We ran r2SCAN+rVV10 on the reaction N-W(NtBu)2(NMe2)* + NH3 + NH3 → N-W(NtBu)2(NH2)* + HNMe2 + NH3 (co-reactant's ligand exchange; following N-H* + W(NtBu)2(NMe2)2 → N-W(NtBu)2(NMe2)* + HNMe2; the grafted W is bonded to one NH of the surface) on β-Si3N4(0001) with 6.0 NH2 and 6.0 NH per nm² (1.50 nm² cell) and found that its length of the new W-N bond in the product is 1.96 Å.